According to r2SCAN, FrCs₃CuBr₃ in Amm2, #38 has a mixing energy relative to Fr₄CuBr₃ and Cs₄CuBr₃ in the Cmmm structure of -0.131 meV per atom.